Calculated properties

The N$_\text{i}$–N$_\text{i}$ complex in wurtzite AlN (space group P6$_3$mc) (q = +1, point group C1) was studied in RPBE at r2SCAN's lattice, where its mean distance from N to 2 N neighbours for the other of the defect's two N equals 1.386 Å and its mean N-N distance to 2 neighbours, one of the two N in the defect equals 1.389 Å.